First-principles data

1. CdPb$_3$Sn$_2$Se$_6$ (Pm, No. 6), at 3 GPa: PET-OMat-S (machine-learned potential) (remark: without LO-TO splitting) highest-frequency Γ mode without LO–TO splitting 162 cm⁻¹
2. Cr$_7$Ge (Pm$\bar{3}$, No. 200): DFT-PBEsol mean density of states in a window of roughly ±0.2 eV centred on E$_F$ 0.906 states/eV per atom
3. LaCuP (I4$_1$md, No. 109): DFT-PBEsol in-plane ρ$_0$ × λ (⊥ c) 18.13 10⁻¹⁶ Ω m², ρλ along the c-axis 20.76 10⁻¹⁶ Ω m², ν (Hill average) 0.236, aggregate compressional wave velocity V$_P$ 5.374 km/s, polycrystalline shear wave velocity 3.159 km/s, elastic-constant Debye temperature T$_D$ 388.8 K
4. ScInSb$_2$Te$_6$ (R3m, No. 160): rVV10 mean density of states in a window of roughly ±0.2 eV centred on E$_F$ 0.275 states/eV per atom
5. InAl6P4Sb3 (Cm): DFT-PBEsol polycrystalline shear wave velocity 3.068 km/s, elastic-constant Debye temperature T$_D$ 350.8 K
6. Ba$_2$Sr$_2$As$_2$O (I4/mmm, No. 139): DFT-HSE06 mean atomic volume 29.6 Å³/atom
7. InAl$_2$P$_2$As (I$\bar{4}$m2, No. 119): PET-OMat-S (machine-learned potential) lowest ω$_{opt}$(Γ) (< 0 if imaginary) 79.06 cm⁻¹, Tr(κ$_L$)/3 at 300 K 26.81 W/(m K), basal-plane (⊥ c) lattice thermal conductivity at T = 300 K 31.55 W/(m K), average κ$_L$ at 300 K (isotopically pure) 26.88 W/(m K)
8. Ga$_5$AlAs$_4$Sb$_2$ (Pmm2, No. 25), on the lattice of Ga5AlP4Sb2: DFT-r2SCAN lowest ω$_{opt}$(Γ) (< 0 if imaginary) 48.24 cm⁻¹